Relaxed structures from a DFT study of these cases:
- a Ge dangling bond (backed by two Si and one Ge) with N in place of the Ge near the interface of SiO2 on relaxed Si0.25Ge0.75(001)
- a Ge dangling bond (backed by two Si and one Ge) near the interface of SiO2 on relaxed Si0.25Ge0.75(001)

They can include metastable forms and reference structures, such as a clean host or a free molecule. Learned potentials proposed many of the starting structures, and made any amorphous part.

A periodic cell (Ge69H3NO72Si66, charge -1, net moment 1 μB), relaxed in HSE06:
211
Lattice="11.2212 0 0 0 11.2212 0 0.0683 0.5976 30.4881" pbc="T T T"
O 10.589 5.552 0.127
O 11.145 0.314 0.367
O 3.591 11.12 0.447
Ge 6.685 1.171 0.5
Ge 1.683 7.419 0.505
O 5.385 9.296 0.458
Si 4.808 4.831 0.731
Si 6.69 6.385 0.75
Si 0.978 1.486 0.804
Si 10.094 10.371 0.838
Si 9.64 4.493 0.911
Si 5.889 8.379 1.726
Si 2.772 0.384 1.816
Ge 5.682 2.937 1.932
Ge 2.921 5.82 1.896
Ge 8.352 0.191 2.04
Ge 0.111 8.647 1.976
Ge 11.067 3.036 2.117
Ge 8.324 5.757 2.342
Ge 4.18 1.611 3.334
Ge 1.467 4.41 3.349
Ge 4.311 7.28 3.3
Ge 7.056 9.825 3.334
Ge 1.593 10.04 3.321
Ge 9.874 7.281 3.44
Ge 9.72 1.601 3.53
Ge 7.02 4.194 3.599
Ge 5.596 0.094 4.698
Ge 0.049 0.144 4.759
Si 2.841 3.012 4.77
Ge 0.043 5.793 4.795
Ge 5.582 5.756 4.801
Si 2.925 8.643 4.759
Si 8.487 8.621 4.84
Si 8.449 2.95 5.002
Ge 1.45 1.603 6.15
Ge 1.487 7.238 6.137
Ge 7.004 1.498 6.202
Si 4.187 4.374 6.183
Si 9.87 4.391 6.22
Ge 7.075 7.176 6.161
Si 4.237 9.992 6.175
Si 9.866 9.989 6.183
Ge 2.862 0.181 7.579
Ge 0.042 2.992 7.583
Ge 5.601 2.977 7.568
Ge 2.834 5.784 7.575
Ge 8.474 5.778 7.602
Ge 0.042 8.61 7.575
Ge 5.637 8.602 7.551
Ge 8.472 11.354 7.592
Ge 9.853 1.583 9.004
Ge 7.062 4.345 9.008
Ge 1.45 4.374 9.018
Ge 4.237 7.199 8.996
Ge 9.847 7.217 9.028
Ge 1.469 9.983 9.023
Ge 7.048 9.967 9.007
Ge 4.216 1.619 9.051
Si 8.485 2.976 10.396
Si 2.86 3.051 10.447
Ge 11.232 5.749 10.42
Ge 5.625 5.762 10.411
Si 2.872 8.587 10.41
Si 8.431 8.61 10.4
Ge 0.038 11.392 10.431
Ge 5.647 11.396 10.425
Si 9.792 9.988 11.739
Ge 1.484 1.631 11.809
Ge 7.099 1.616 11.81
Si 9.835 4.336 11.79
Ge 1.473 7.152 11.784
Ge 7.045 7.201 11.792
Si 4.245 9.972 11.768
Si 4.223 4.425 11.852
Ge 11.142 8.525 13.041
Ge 0.051 3.034 13.231
Ge 5.657 3.037 13.196
Ge 8.433 5.724 13.156
Ge 5.622 8.613 13.208
Ge 2.894 11.38 13.16
Ge 8.499 11.394 13.219
Ge 2.867 5.818 13.334
Ge 1.305 9.956 14.357
Ge 4.376 1.527 14.601
Ge 9.861 7.082 14.557
Ge 7.087 9.965 14.628
Ge 9.869 1.64 14.658
Ge 6.993 4.475 14.686
Ge 1.501 4.316 14.777
Ge 4.138 7.413 14.779
Si 8.526 8.524 15.917
Si 8.449 3.063 15.992
Si 2.688 9.019 16.032
Ge 0.096 11.354 15.957
Si 2.924 2.755 16.056
Ge 0.104 5.873 16.14
Ge 5.558 5.95 16.136
Ge 5.635 11.249 16.135
N 3.285 10.508 16.625
Si 2.227 0.554 17.032
Si 10.31 9.52 17.104
Si 7.232 1.541 17.286
Si 4.284 4.261 17.322
Si 0.912 7.929 17.283
Si 7.085 7.376 17.406
Ge 9.951 4.255 17.476
H 10.955 3.192 17.949
O 8.429 0.94 18.285
O 3.31 5.034 18.445
O 7.791 6.308 18.401
O 6.485 8.543 18.41
Si 5.609 2.689 18.489
O 9.861 9.95 18.64
O 2.072 0.606 18.689
O 1.057 7.715 18.934
O 4.466 1.616 18.975
Si 8.922 5.521 19.232
Si 8.979 11.094 19.358
Si 2.999 1.528 19.627
O 0.933 5.198 19.629
O 2.251 2.956 19.695
Si 2.401 4.543 19.687
O 9.995 6.604 19.806
O 6.27 3.245 19.863
Si 6.616 9.168 19.891
Si 0.376 6.681 19.966
O 7.659 10.395 20.004
O 5.144 9.655 20.398
O 9.934 0.606 20.473
O 8.186 4.867 20.534
Si 6.732 4.3 20.961
O 7.114 8.03 20.956
O 3.203 1.019 21.141
O 3.046 4.992 21.094
O 5.609 5.462 21.052
O 3.896 7.477 21.218
O 0.732 7.079 21.491
Si 4.362 8.968 21.645
Si 4.2 5.948 21.653
Si 10.564 11.472 21.927
O 3.09 9.832 22.126
O 0.953 11.505 22.148
O 10.111 9.948 22.175
Si 2.562 11.361 22.315
O 6.845 3.505 22.355
Si 6.897 8.026 22.558
O 5.474 8.777 22.839
O 9.901 1.221 23.035
O 6.901 6.527 23.149
Si 0.484 6.849 23.058
O 4.157 5.835 23.267
O 8.087 8.774 23.31
O 11.033 5.415 23.382
Si 9.637 9.12 23.459
O 10.642 7.896 23.642
O 3.11 0.634 23.765
Si 6.559 3.067 23.871
O 1.871 6.993 23.866
O 5.204 2.212 24.029
O 7.724 2.055 24.335
Si 9.327 1.931 24.361
O 9.926 3.403 24.447
Si 3.19 6.303 24.474
Si 7.162 5.93 24.63
O 6.515 4.442 24.748
Si 10.144 4.964 24.652
Si 4.088 1.367 24.831
O 8.756 5.776 24.803
O 9.692 9.972 24.794
O 2.829 5.004 25.349
O 3.943 7.381 25.408
O 9.741 1.141 25.71
O 3.211 2.431 25.665
O 6.536 6.99 25.698
O 4.752 11.567 25.921
O 10.963 5.202 26.016
Si 10.206 10.848 26
O 0.601 10.766 26.113
Si 3.236 3.859 26.396
Si 5.19 7.586 26.415
O 5.208 9.151 26.854
O 4.66 4.164 27.094
Si 4.504 10.581 27.198
O 9.575 10.244 27.362
O 2.898 10.442 27.36
Si 1.413 11.024 27.492
O 2.187 3.825 27.598
Si 10.731 5.097 27.6
O 1.306 1.375 27.796
O 5.001 6.699 27.756
O 9.231 5.597 27.966
O 10.941 3.567 28.129
Si 5.24 5.162 28.217
O 6.804 4.77 28.345
O 0.588 6.094 28.294
Si 1.169 2.865 28.372
O 5.035 11.155 28.64
Si 10.304 9.738 28.71
O 0.638 10.223 28.667
O 10.352 8.146 28.905
Si 8.071 5.442 29.078
Si 0.192 7.073 29.527
H 7.44 2.319 29.742
O 4.528 4.997 29.658
O 7.532 6.837 29.749
O 1.55 2.835 29.932
O 9.505 10.393 29.942
O 8.671 4.487 30.26
Si 5.107 11.333 30.28
H 2.749 9.034 30.439

A periodic cell (Ge69H3NO72Si66, charge -2), relaxed in HSE06:
211
Lattice="11.2212 0 0 0 11.2212 0 0.0683 0.5976 30.4881" pbc="T T T"
O 10.574 5.554 0.111
O 11.146 0.314 0.353
O 5.383 9.291 0.447
O 3.588 11.117 0.437
Ge 6.681 1.17 0.495
Ge 1.678 7.417 0.5
Si 4.806 4.827 0.724
Si 6.688 6.382 0.744
Si 0.979 1.485 0.8
Si 10.095 10.372 0.832
Si 9.636 4.491 0.906
Si 5.886 8.376 1.719
Si 2.771 0.378 1.811
Ge 5.676 2.934 1.929
Ge 2.918 5.816 1.889
Ge 8.351 0.189 2.032
Ge 0.107 8.646 1.972
Ge 11.065 3.035 2.111
Ge 8.319 5.753 2.338
Ge 4.176 1.606 3.332
Ge 1.464 4.408 3.345
Ge 4.308 7.277 3.293
Ge 7.054 9.822 3.325
Ge 1.589 10.038 3.318
Ge 9.87 7.277 3.437
Ge 9.716 1.6 3.523
Ge 7.014 4.191 3.596
Ge 5.596 11.312 4.694
Ge 0.043 0.142 4.755
Si 2.835 3.009 4.766
Ge 0.039 5.79 4.793
Ge 5.576 5.754 4.799
Si 2.921 8.638 4.753
Si 8.482 8.618 4.835
Si 8.443 2.945 4.998
Ge 1.442 1.601 6.146
Ge 1.483 7.235 6.137
Ge 7 1.496 6.205
Si 4.179 4.371 6.182
Si 9.864 4.387 6.215
Ge 7.068 7.175 6.157
Si 4.235 9.987 6.166
Si 9.86 9.986 6.181
Ge 2.862 0.179 7.566
Ge 0.032 2.988 7.584
Ge 5.594 2.976 7.57
Ge 2.827 5.779 7.58
Ge 8.467 5.774 7.595
Ge 0.039 8.61 7.574
Ge 5.624 8.594 7.55
Ge 8.467 11.348 7.596
Ge 4.203 1.617 9.049
Ge 9.849 1.577 9.012
Ge 7.055 4.348 9.008
Ge 1.44 4.368 9.022
Ge 4.231 7.19 9.008
Ge 9.837 7.214 9.021
Ge 1.479 9.981 9.014
Ge 7.03 9.965 9.004
Si 8.466 2.97 10.394
Ge 11.22 5.748 10.419
Ge 5.618 5.751 10.429
Si 2.87 8.589 10.416
Si 8.415 8.603 10.385
Ge 0.058 11.389 10.425
Ge 5.626 11.392 10.427
Si 2.849 3.044 10.453
Si 9.796 9.982 11.694
Ge 1.493 1.62 11.835
Ge 7.07 1.618 11.809
Si 9.82 4.33 11.783
Ge 1.467 7.149 11.78
Ge 7.027 7.213 11.801
Si 4.235 9.971 11.789
Si 4.216 4.401 11.871
Ge 11.118 8.52 13.016
Ge 8.406 5.713 13.145
Ge 0.039 3.034 13.227
Ge 5.601 2.977 13.248
Ge 5.642 8.651 13.237
Ge 2.909 11.382 13.214
Ge 8.503 11.383 13.153
Ge 2.87 5.825 13.335
Ge 1.254 9.966 14.341
Ge 9.843 7.067 14.537
Ge 9.81 1.652 14.617
Ge 7.114 10.051 14.63
Ge 4.423 1.431 14.746
Ge 6.957 4.471 14.676
Ge 1.507 4.304 14.764
Ge 4.116 7.447 14.786
Si 8.496 8.522 15.867
Ge 11.224 11.362 15.927
Si 8.413 3.066 15.98
Si 2.557 8.983 16.042
Si 2.884 2.726 16.078
Ge 0.078 5.842 16.114
Ge 5.521 5.949 16.125
Ge 5.651 11.06 16.324
N 2.994 10.425 16.764
Si 2.07 0.542 17.084
Si 10.261 9.501 17.073
Si 7.235 1.508 17.24
Si 4.253 4.249 17.313
Si 0.83 7.878 17.256
Ge 9.942 4.229 17.431
Si 7.072 7.37 17.375
H 10.95 3.175 17.915
O 8.44 0.994 18.307
Si 5.583 2.65 18.439
O 7.796 6.295 18.355
O 6.503 8.52 18.418
O 3.317 5.039 18.468
O 9.833 9.951 18.613
O 1.939 0.676 18.741
O 4.411 1.581 18.898
O 0.995 7.696 18.914
Si 8.907 5.481 19.184
Si 8.979 11.112 19.336
Si 2.975 1.534 19.618
O 0.925 5.187 19.641
Si 2.405 4.56 19.706
O 2.279 2.978 19.768
O 9.96 6.551 19.824
O 6.169 3.188 19.868
Si 6.634 9.174 19.879
Si 0.341 6.662 19.956
O 7.666 10.408 20
O 5.166 9.663 20.402
O 9.95 0.594 20.465
O 8.148 4.797 20.461
Si 6.699 4.253 20.918
O 5.607 5.444 21.047
O 7.134 8.041 20.956
O 3.231 1 21.124
O 3.024 5.038 21.119
O 3.927 7.487 21.226
O 0.703 7.091 21.477
Si 4.388 8.978 21.646
Si 4.213 5.956 21.654
Si 10.581 11.466 21.911
O 3.111 9.828 22.139
O 0.97 11.499 22.139
O 10.129 9.943 22.179
O 6.844 3.484 22.331
Si 2.58 11.358 22.299
Si 6.915 8.031 22.551
O 5.499 8.789 22.846
O 9.925 1.219 23.025
Si 0.486 6.852 23.044
O 6.912 6.527 23.137
O 4.185 5.843 23.274
O 8.107 8.763 23.319
O 11.033 5.42 23.376
Si 9.654 9.12 23.46
O 10.664 7.902 23.662
O 3.115 0.64 23.756
Si 6.569 3.057 23.847
O 1.882 6.984 23.841
O 5.213 2.209 24.028
Si 9.336 1.93 24.34
O 7.732 2.041 24.312
O 9.918 3.409 24.43
Si 3.196 6.301 24.463
Si 10.144 4.968 24.643
Si 7.166 5.926 24.613
O 6.534 4.432 24.727
Si 4.092 1.365 24.821
O 8.76 5.785 24.805
O 9.696 9.979 24.794
O 2.828 5.001 25.336
O 3.931 7.379 25.415
O 9.754 1.152 25.699
O 3.217 2.429 25.661
O 6.527 6.979 25.685
O 4.754 11.565 25.915
O 10.965 5.193 26.01
Si 10.213 10.86 25.992
O 0.608 10.771 26.108
Si 3.239 3.86 26.385
Si 5.189 7.582 26.407
O 5.213 9.148 26.844
O 4.663 4.171 27.08
Si 4.509 10.578 27.191
O 9.582 10.261 27.357
O 2.902 10.436 27.354
Si 1.42 11.024 27.488
O 2.192 3.825 27.59
Si 10.731 5.092 27.593
O 1.319 1.375 27.793
O 5.007 6.702 27.754
O 9.231 5.588 27.959
O 10.947 3.562 28.124
Si 5.242 5.163 28.21
O 6.805 4.766 28.337
O 0.587 6.09 28.287
Si 1.177 2.865 28.369
O 5.038 11.153 28.632
Si 10.309 9.742 28.702
O 0.643 10.224 28.661
O 10.355 8.148 28.883
Si 8.072 5.438 29.073
Si 0.189 7.073 29.519
O 4.527 4.992 29.647
H 7.43 2.314 29.731
O 7.532 6.833 29.741
O 1.555 2.836 29.928
O 9.508 10.39 29.935
O 8.669 4.48 30.253
Si 5.106 11.331 30.275
H 2.742 9.028 30.426

A periodic cell (Ge69H3NO72Si66, charge +2), relaxed in HSE06:
211
Lattice="11.2212 0 0 0 11.2212 0 0.0683 0.5976 30.4881" pbc="T T T"
O 10.642 5.532 0.162
O 11.154 0.319 0.389
Ge 6.698 1.179 0.488
Ge 1.7 7.435 0.497
O 5.397 9.313 0.468
O 3.609 11.135 0.455
Si 4.815 4.837 0.727
Si 6.695 6.392 0.742
Si 0.985 1.496 0.805
Si 10.1 10.377 0.843
Si 9.65 4.495 0.913
Si 5.902 8.389 1.719
Si 2.788 0.403 1.81
Ge 5.703 2.947 1.924
Ge 2.932 5.835 1.889
Ge 8.359 0.207 2.038
Ge 0.135 8.659 1.975
Ge 11.073 3.041 2.124
Ge 8.337 5.777 2.335
Ge 4.198 1.63 3.328
Ge 1.479 4.424 3.336
Ge 4.321 7.292 3.295
Ge 7.069 9.838 3.33
Ge 1.616 10.058 3.321
Ge 9.889 7.296 3.43
Ge 9.726 1.613 3.53
Ge 7.039 4.211 3.591
Ge 5.611 0.111 4.687
Ge 0.065 0.164 4.748
Si 2.859 3.035 4.757
Ge 0.057 5.807 4.782
Ge 5.6 5.775 4.787
Si 8.508 8.641 4.83
Si 2.954 8.663 4.758
Si 8.469 2.974 5.001
Ge 1.464 1.63 6.135
Ge 7.095 7.197 6.147
Ge 1.5 7.263 6.115
Ge 7.019 1.517 6.184
Si 4.204 4.397 6.166
Si 9.892 4.415 6.22
Si 4.271 10.009 6.183
Si 9.887 10.011 6.169
Ge 5.62 3.001 7.541
Ge 2.855 5.82 7.544
Ge 2.871 0.201 7.553
Ge 8.499 0.162 7.57
Ge 0.072 3.026 7.584
Ge 8.494 5.808 7.592
Ge 0.055 8.63 7.557
Ge 5.693 8.63 7.561
Ge 4.224 1.643 9.006
Ge 9.873 1.606 8.987
Ge 1.472 4.44 9.006
Ge 7.08 4.367 8.979
Ge 4.26 7.227 8.966
Ge 9.863 7.253 9.023
Ge 1.48 10.001 9.001
Ge 7.128 9.998 9.025
Ge 5.663 0.204 10.372
Si 8.511 3.009 10.368
Si 2.888 3.098 10.391
Ge 5.652 5.797 10.371
Ge 11.239 5.805 10.426
Si 2.883 8.603 10.38
Ge 0.058 11.412 10.418
Si 8.518 8.65 10.461
Ge 7.106 1.637 11.748
Ge 1.483 1.705 11.735
Si 4.27 9.988 11.702
Si 4.252 4.447 11.794
Si 9.844 4.372 11.771
Ge 1.51 7.194 11.803
Ge 7.065 7.226 11.767
Si 9.924 10.008 11.85
Ge 2.981 0.272 13.017
Ge 5.737 3.124 13.128
Ge 8.457 5.771 13.134
Ge 0.048 3.059 13.203
Ge 5.588 8.617 13.164
Ge 8.498 11.445 13.181
Ge 2.851 5.761 13.277
Ge 0.095 8.547 13.26
Ge 4.372 1.643 14.495
Ge 1.382 10.393 14.465
Ge 9.76 1.755 14.609
Ge 9.878 7.06 14.61
Ge 7.147 9.862 14.558
Ge 6.979 4.572 14.672
Ge 4.132 7.337 14.697
Ge 1.491 4.306 14.759
Ge 6.096 0.425 15.733
Si 2.901 2.731 16.026
Si 8.423 3.179 15.978
Si 8.501 8.469 15.96
Ge 11.054 11.486 16.025
Si 2.632 8.695 16.149
Ge 0.051 5.769 16.175
Ge 5.51 5.937 16.168
N 2.624 10.372 16.15
Si 1.984 0.598 16.947
Si 10.247 9.505 17.136
Si 4.252 4.214 17.335
Si 0.751 7.8 17.337
Si 7.326 1.647 17.365
Si 7.034 7.357 17.45
Ge 9.92 4.214 17.552
H 10.88 3.089 17.962
O 8.502 0.936 18.26
O 3.261 4.995 18.413
O 7.776 6.287 18.401
O 6.439 8.542 18.41
Si 5.585 2.654 18.534
O 2.179 0.451 18.565
O 9.847 9.935 18.668
O 4.494 1.507 18.926
O 1.01 7.634 18.952
Si 8.877 5.499 19.281
Si 8.967 11.085 19.399
O 2.263 2.857 19.549
Si 3.015 1.424 19.573
O 0.902 5.105 19.611
Si 2.375 4.454 19.667
O 9.979 6.552 19.828
O 6.223 3.218 19.891
Si 6.573 9.163 19.912
O 7.594 10.42 19.947
Si 0.361 6.585 20.014
O 5.088 9.617 20.389
O 9.907 0.6 20.497
O 8.135 4.828 20.546
Si 6.68 4.279 21.009
O 5.568 5.446 21.04
O 7.111 8.037 20.953
O 3.157 0.931 21.079
O 3.041 4.888 21.056
O 3.83 7.427 21.168
O 0.755 6.973 21.509
Si 4.144 5.908 21.643
Si 4.302 8.909 21.639
Si 10.531 11.457 21.971
O 3.038 9.783 22.113
O 0.924 11.486 22.139
O 10.062 9.933 22.175
Si 2.529 11.319 22.314
O 6.799 3.473 22.375
Si 6.87 7.999 22.567
O 5.422 8.709 22.813
O 9.869 1.209 23.061
O 6.901 6.494 23.134
Si 0.456 6.788 23.089
O 4.09 5.815 23.244
O 8.034 8.786 23.316
O 11.016 5.352 23.396
Si 9.598 9.089 23.461
O 10.57 7.833 23.569
O 3.1 0.622 23.731
Si 6.526 3.046 23.908
O 1.828 6.975 23.903
O 5.176 2.189 24.036
Si 9.3 1.902 24.407
O 7.701 2.048 24.357
O 9.928 3.357 24.517
Si 3.162 6.285 24.492
Si 7.149 5.911 24.635
Si 10.131 4.924 24.683
Si 4.059 1.341 24.835
O 6.474 4.436 24.754
O 8.739 5.733 24.803
O 9.719 9.908 24.805
O 2.833 4.98 25.357
O 3.94 7.37 25.39
O 9.69 1.075 25.733
O 3.179 2.403 25.665
O 6.527 6.992 25.678
O 4.717 11.531 25.911
O 10.961 5.211 26.028
Si 10.192 10.796 26.023
O 0.586 10.75 26.14
Si 3.228 3.829 26.406
Si 5.179 7.572 26.411
O 5.188 9.131 26.864
O 4.654 4.118 27.108
Si 4.486 10.561 27.205
O 9.557 10.184 27.377
O 2.882 10.431 27.394
Si 1.396 11.011 27.521
O 2.174 3.812 27.601
Si 10.732 5.101 27.612
O 4.991 6.666 27.737
O 1.284 1.361 27.828
O 9.233 5.606 27.976
O 10.931 3.57 28.144
Si 5.237 5.137 28.213
O 0.593 6.097 28.304
Si 1.155 2.86 28.38
O 6.805 4.759 28.352
O 5.037 11.151 28.637
Si 10.288 9.716 28.735
O 0.62 10.204 28.693
O 10.335 8.129 28.968
Si 8.069 5.444 29.076
Si 0.202 7.064 29.542
O 4.534 4.992 29.665
O 7.527 6.84 29.749
H 7.474 2.341 29.751
O 1.546 2.85 29.943
O 9.496 10.395 29.963
O 8.674 4.502 30.271
Si 5.115 11.34 30.267
H 2.774 9.053 30.456
